First-principles data

4L MoS<sub>2</sub> with the stacking sequence AbA-CaC-AcA-CaC, sites lettered from the bottom, anions in capitals by rev-vdW-DF2 (remark: not checked against measurements) → interlayer distance between the facing atomic planes of layers 1 and 2 from the bottom 3.019 Å, interlayer distance between the facing atomic planes of layers 2 and 3 from the bottom 3.040 Å, interlayer distance between the facing atomic planes of layers 3 and 4 from the bottom 3.041 Å
a 5-layer stack of BN in Ab Bc Cb Ba Ac stacking, sites lettered from the bottom, anions in capitals by rev-vdW-DF2 (remark: not checked against measurements) → interlayer distance between the facing atomic planes of layers 1 and 2 from the bottom 3.273 Å, interlayer distance between the facing atomic planes of layers 2 and 3 from the bottom 3.275 Å, interlayer distance between the facing atomic planes of layers 3 and 4 from the bottom 3.259 Å, interlayer distance between the facing atomic planes of layers 4 and 5 from the bottom 3.272 Å
a stack of MoSe2, WSe2 and WSe2 (bottom to top) in AbA BaB AbA stacking, sites lettered from the bottom, anions in capitals, strained to a common lattice by optB86b-vdW (remark: not checked against measurements) → interlayer distance between the facing atomic planes of layers 1 and 2 from the bottom 3.180 Å, interlayer distance between the facing atomic planes of layers 2 and 3 from the bottom 3.188 Å
multilayer WSe<sub>2</sub> with 5 layers in AbA-BaB-AbA-BaB-AbA registry, sites lettered from the bottom, anions in capitals by rev-vdW-DF2 (remark: not checked against measurements) → interlayer distance between the facing atomic planes of layers 1 and 2 from the bottom 3.178 Å, interlayer distance between the facing atomic planes of layers 2 and 3 from the bottom 3.179 Å, interlayer distance between the facing atomic planes of layers 3 and 4 from the bottom 3.179 Å, interlayer distance between the facing atomic planes of layers 4 and 5 from the bottom 3.178 Å